Calculated properties

DFT-PBEsol predicts that D019 V₃Sn has a N(E) within ~0.2 eV of EF of 1.343 states/eV per atom.
WC gives manganese metal [I4/mmm, #139] (at 6 GPa) a N(E) within ~0.2 eV of EF of 1.392 states/eV per atom and an average electron speed at the Fermi level of 4.255 10⁵ m/s.
PBE+D3(BJ) predicts that calcium subnitride [R3̄m, #166] has a N(E) within ~0.2 eV of EF of 0.317 states/eV per atom and an average electron speed at the Fermi level of 4.372 10⁵ m/s.
DFT-PBE predicts that SnGe₆Si [P3m1, #156] has a N(E) within ~0.2 eV of EF of 0.057 states/eV per atom.
r2SCAN+rVV10 predicts that WReSe₂Te₂ [P3m1, #156] has a N(E) within ~0.2 eV of EF of 0.586 states/eV per atom.
RPBE gives IrAgCu [P3m1, #156] a N(E) within ~0.2 eV of EF of 0.731 states/eV per atom.
WC gives B2 cobalt monoaluminide a N(E) within ~0.2 eV of EF of 0.419 states/eV per atom, an average electron speed at the Fermi level of 3.167 10⁵ m/s, a Drude plasma energy ħω_p averaged over directions of 3.953 eV and an orientation-averaged ρλ product of 17.38 10⁻¹⁶ Ω m².
DFT (r2SCAN) predicts that Mn₃FePd₃Ni [Imm2, #44] (-3% uniaxial strain along [100]) (remark: not the ground state) has a N(E) within ~0.2 eV of EF of 0.490 states/eV per atom, a spin polarization P close to the Fermi level of -41.52 % and a largest local magnetic moment (spin contribution) of 3.894 μB.
DFT (r2SCAN) predicts that GeSb₂S₄ [R3̄m, #166] has a N(E) within ~0.2 eV of EF of 0.351 states/eV per atom.
DFT-PBE gives NbZrO4 [P-4m2] (+0.5% biaxial strain in the (100) plane) a N(E) within ~0.2 eV of EF of 0.653 states/eV per atom, a total energy per atom referenced to zero strain of 0.348 meV/atom and a ⟨σ∥⟩ (tension positive) of 1.302 GPa.
DFT-PBEsol gives cobalt digermanide [I4/mmm, #139] a N(E) within ~0.2 eV of EF of 0.572 states/eV per atom, an average electron speed at the Fermi level of 4.972 10⁵ m/s and a relative energy E_rel (reference: Cmce structure) of 346.0 meV/atom.
DFT (r2SCAN) predicts that WTiO4 [P-6m2] (on the lattice of WMoO4) (remark: doubtful) has a N(E) within ~0.2 eV of EF of 0.139 states/eV per atom.